{"compound": "ruthenium nickel germanide RuNiGe₂", "space_group": "P4/mmm, No. 123", "method": "MS2", "computed VBM–CBM gap [eV]": 0.0}
{"compound": "hafnium niobium vanadium carbide HfNb₂VC₄", "space_group": "R3m, No. 160", "method": "LDA (VWN)", "computed VBM–CBM gap [eV]": 0.0}